Calculated properties

zinc-blende GaAs [F-43m], Mg on Ga's site next to Sn on Ga's site, charge 0, atom: Sn with 4 As at 2.57 to 2.61 Å, part of the defect by PBEsol ΔSCF on r²SCAN geometries (remark: such values missed their lab check, which had only other elements; one k-point can split like atoms by about 0.3 eV) => Sn 3d BE shift referenced to the tin-on-gallium defect with charge +1 -0.24 eV
monoclinic gallia, carbon-tin pair (C$_\text{O}$–Sn$_\text{Ga}$), charge -1, on the O site with 4 Ga at 1.87 to 2.07 Å and the Ga site with 6 O at 1.94 to 2.07 Å, atom: Sn with 1 C at 2.06 Å and 5 O at 2.06 to 2.21 Å, part of the defect by PBEsol ΔSCF on r²SCAN geometries (remark: such values missed their lab check, which had only other elements) => Sn 3d BE shift referenced to the tin-on-gallium defect with charge +1 -1.64 eV
monoclinic hafnium dioxide, tin-titanium pair (Sn$_\text{Hf}$–Ti$_\text{Hf}$), charge 0, atom: Sn with 7 O at 2.02 to 2.44 Å, part of the defect by r²SCAN ΔSCF (remark: such values missed their lab check, which had only other elements) => Sn 3d BE shift referenced to the tin-on-hafnium defect with charge 0 -0.01 eV, initial-state Sn 3d binding-energy shift with respect to the Sn_Hf defect with charge 0 0.01 eV, Sn 3d XPS shift due to final-state effects (referenced to tin substituting for hafnium in the 0 charge state) -0.02 eV